DFT results

- a 4-atom Ta cluster on Si(111), with one CH3 on each top Si atom, lowest form found, unreacted with the surface: GGA-PBEsol (remark: the same calculation in r2SCAN+rVV10 missed its lab check; rests on an intact structure that is metastable against reacting with the surface) energy per atom relative to the bulk metal 3.91 eV, binding energy per atom against free atoms (positive if bound) 5.02 eV, energy to split into adsorbed clusters of 2 and 2 atoms 6.51 eV
- a 2-atom Co cluster on TiN(111), with a full layer of F in the places of the next N, lowest form found, unreacted with the surface: r2SCAN+rVV10 (remark: this method missed its lab check; rests on an intact structure that is metastable against reacting with the surface; an idealized termination; the reference is hcp Co, though this method puts fcc lower) energy per atom relative to the bulk metal 3.51 eV
- Mo4 cluster on a (101)-oriented α-cristobalite SiO2 substrate with an areal density of 4.9 Si-CH3/nm², lowest form found, unreacted with the surface: GGA-PBEsol (remark: the same calculation in r2SCAN+rVV10 missed its lab check; a cluster changed between flat and heaped in this method) energy per atom relative to the bulk metal 3.73 eV, binding energy per atom against free atoms (positive if bound) 3.39 eV
- cluster of 3 Al atoms on freestanding single-layer MoS2 with one S vacancy per 16 top-layer S sites, lowest form found, unreacted with the surface: r2SCAN+rVV10 (remark: this method missed its lab check; a much lower form may have been missed; the flat form isn't level) energy per atom relative to the bulk metal 0.76 eV, binding energy per atom against free atoms (positive if bound) 2.98 eV
- 5-atom Ir cluster on β-Si3N4(10-10) with 4.5 NH2 and 4.5 NH per nm², lowest form found, unreacted with the surface: rev-vdW-DF2 (remark: the same calculation in r2SCAN+rVV10 missed its lab check; may include a change of the surface itself; rests on an intact structure that is metastable against reacting with the surface) energy per atom relative to the bulk metal 2.81 eV, binding energy per atom against free atoms (positive if bound) 4.90 eV
- Ag_4 on unpassivated Ge(100) p(2×2) (buckled-dimer reconstruction), lowest form found, unreacted with the surface: r2SCAN+rVV10 (remark: this method missed its lab check) energy per atom relative to the bulk metal 0.48 eV, binding energy per atom against free atoms (positive if bound) 2.69 eV, energy to split into adsorbed clusters of 2 and 2 atoms 0.58 eV
- Co_5/m-HfO2(-111) (clean surface), lowest form found, unreacted with the surface: rev-vdW-DF2 (remark: the same calculation in r2SCAN+rVV10 missed its lab check; the flat form isn't level) energy per atom relative to the bulk metal 1.85 eV, binding energy per atom against free atoms (positive if bound) 3.32 eV, energy to split into adsorbed clusters of 3 and 2 atoms 1.92 eV